{"formula": "CuPt-ordered Ga2PAs", "sg": "R3m", "case": "neutral As vacancy, 28-atom cell, from the pure elements", "xc": "MACE-MPA-0 (machine-learned potential)", "defect formation energy [eV]": 2.5}
{"formula": "K2NaAlF6", "sg": "Fm-3m", "case": "Ag substituting for Na, 1 in 4", "xc": "HSE06@PBE", "theoretical width of the largest electronic gap close to E_F [eV]": 6.024, "theoretical HOMO-LUMO gap [eV]": 6.024}